First-principles data

Formula; System; Theory; Remark; Nearest-neighbour distance from the molecule's P to surface Cl [Å]
Si0.5Ge0.5(100)-(2×1), with one Cl on each dimer atom; PH3 adsorbed, 1.22 nm² cell; r2SCAN+rVV10; one random arrangement of the alloy; 3.57